DFT results

When PbRu2O6 (P-31m) is calculated with r²SCAN, the cell volume per atom is 13.5 Å³/atom.